Calculated properties

Calculations on a complex of C incorporated on the O sublattice and Hf incorporated on the Al sublattice in sapphire (Al2O3) (charge 0, spin 1/2, about C1 symmetry, nucleus: C with 3 Al at 1.91 to 2.01 Å and 1 Hf at 2.05 Å, part of the defect and with the most spin) with r2SCAN on HSE06 geometries (remark: in a test radical the isotropic part was over 25% off the all-electron value) yield an isotropic ¹³C hyperfine coupling a of 103 MHz and an axial ¹³C hyperfine coupling b (A∥ = a + 2b) of 66.0 MHz.